| formula | symmetry | system | functional | formation energy [eV/atom] |
|---|---|---|---|---|
| C2 In1 V3 | P63/mmc | - | HSE | -0.54 |
| Ba3 O7 Ti2 | I4/mmm | - | r²SCAN | -3.33 |
| Au2Sn3In | P-6m2 | - | SevenNet-l3i5 (machine-learned potential) | -0.03 |
| BaAuSi2Ge | I4mm | - | r2SCAN+D3(BJ) | -0.42 |
| Al6 In1 P7 | R3m | - | r²SCAN | -0.68 |
| In2 N3 Sc1 | Imm2 | - | GGA-PBEsol | -0.55 |
| Ag1 As1 F12 Sb1 | P1 | - | HSE06+D3(BJ) | -1.97 |
| K2AlF5 | P4/mmm | - | SG4 | -3.17 |
| CuNb2S6 | P-1 | - | r²SCAN | -0.71 |
| Al1 As6 B1 Ga2 Y2 | C2 | - | HSE | -0.44 |
| ordered Sr0.5Ca0.5Cl2 | P4/mmm | superlattice period 1 + 1 | GGA-PBEsol | -2.50 |
| Ga3 Ge4 Mn4 Zn1 | Amm2 | - | r²SCAN | -0.11 |